Calculated properties

triclinic C<sub>7</sub>H<sub>6</sub>Cl<sub>2</sub>O<sub>3</sub>S [P-1]
functional: r²SCAN+rVV10 shifted to the HSE06 gap
photon energy hν at the 1 per micron onset of direct absorption: 3.72 eV
calculated blueshift of the absorption onset from the bandgap: 0.12 eV
photon energy hν at the 10 per micron onset of direct absorption: 5.49 eV
direct-transition absorption coefficient α(589 nm): 0.00 per μm
ideal PCE at 0.5 μm absorber thickness (direct transitions only): 0.5 %

C6H4N6 [P21/c]
functional: r²SCAN+rVV10 shifted to the HSE06 gap
photon energy hν at the 1 per micron onset of direct absorption: 4.02 eV
calculated blueshift of the absorption onset from the bandgap: 0.09 eV
photon energy hν at the 10 per micron onset of direct absorption: 4.28 eV
direct-transition absorption coefficient α(589 nm): 0.00 per μm
ideal PCE at 0.5 μm absorber thickness (direct transitions only): 0.0 %